Calculated properties

amorphous InGaZnO4, O atom (bonded to 2 In and 1 Ga at 1.80 to 2.39 Å), defect-free, quenched sample 3 / HSE06 on r²SCAN geometries (remark: such values missed their lab check; a learned potential made the glass) / quadrupole coupling C_Q of ¹⁷O: 4.57 MHz
amorphous In-Ga oxide (In:Ga = 1:1), O atom (bonded to 1 In and 2 Ga; 2.96 Å from the defect) at interstitial H (charge -1; as H on metal; nearest metals Ga at 1.7 Å, In at 2.0 Å, Ga at 2.7 Å, In at 3.3 Å and In at 3.3 Å) / HSE06 on r²SCAN geometries (remark: such values missed their lab check; a learned potential made the glass; usually not the lowest form at this charge) / quadrupole coupling C_Q of ¹⁷O: 5.49 MHz
amorphous mixed oxide of indium, gallium and zinc in the atomic proportions 3:1:2, O atom (bonded to 2 In, 1 Ga and 1 Zn; 3.04 Å from the defect) at interstitial H (charge -1; as H on metal; nearest metals Zn at 1.8 Å, In at 1.8 Å, Ga at 2.3 Å, Zn at 2.6 Å and In at 3.5 Å) / HSE06 on r²SCAN geometries (remark: such values missed their lab check; a learned potential made the glass; usually not the lowest form at this charge) / quadrupole coupling C_Q of ¹⁷O: 2.18 MHz